monoclinic Ga2La6BC (Cm) was studied in DFT-r2SCAN, where its density equals 6.036 g/cm³, its mean distance to the nearest neighbour equals 2.674 Å, its lattice constant a equals 15.72 Å, its lattice constant b equals 3.913 Å, its lattice constant c equals 8.929 Å and its β of the conventional cell equals 93.84 °.
orthorhombic FeCr2 (Fmmm) was studied in SevenNet-0 (machine-learned potential), where its volume equals 11.4 Å³ per atom.